Calculated properties

According to rVV10, triclinic CH₃N₃O₂Se in P-1 (lattice fixed to that of CH₃N₃O₂S) has a calculated bandgap energy of 2.89 eV. At the HSE06 level, SiGe3N4O2 in P1 (+4.5% biaxial strain in the (001) plane) shows a calculated bandgap energy of 4.30 eV. At the vdW-DF-cx level, Sr2IrRhZn4 in Amm2 shows a calculated bandgap energy of 0.00 eV. According to r2SCAN, orthorhombic NiVSi in Pnma (under biaxial strain of -2% in the (010) plane) has a calculated bandgap energy of 0.00 eV. At the PBEsol level, Cs2ZnSnTeSe3 in Cm shows a calculated bandgap energy of 1.27 eV. According to BLYP, monoclinic Al₅NiCoTi₄ in Pm (under biaxial strain of -2% in the (010) plane) has a calculated bandgap energy of 0.00 eV. According to r²SCAN+SOC, tetragonal Ga₂Co in P4/mmm has a calculated bandgap energy of 0.00 eV. At the r2SCAN level, Ir7Al in I4/mmm shows a calculated bandgap energy of 0.00 eV. At the HSE06+D3(BJ) level, NaH2I in P21/m shows a calculated bandgap energy of 5.37 eV. According to HSE06, tetragonal Bi₂Pb₅O₂ in P4/mmm has a calculated bandgap energy of 0.00 eV. At the HSE12s level, monoclinic MoPb₃O₆ in C2/m (under biaxial strain of -3% in the (001) plane) shows a calculated bandgap energy of 2.16 eV. According to r2SCAN, hexagonal CoSc₃Hf₃Sb₂ in P-62m has a calculated bandgap energy of 0.00 eV. According to PBE0, Li2Au2SeS in C2/m (+1% biaxial strain in the (010) plane) has a calculated bandgap energy of 2.65 eV. At the GW (G0W0@r²SCAN) level, trigonal AgLaSeSO₈ in P3m1 shows a calculated bandgap energy of 5.89 eV. According to PBEsol, monoclinic TiNaSe₄ in P2₁/c (under biaxial strain of +1% in the (010) plane) has a calculated bandgap energy of 0.86 eV. At the HSE06 level, Mn7NiN2 in P4/mmm (remark: doubtful) shows a calculated bandgap energy of 0.00 eV.